Computed values

Formula; Symmetry; Method; Directional harmonic mean hole mass ⟨1/m_h*⟩⁻¹ [m0]
AlGaP2; P3m1; DFT-PBEsol; 0.323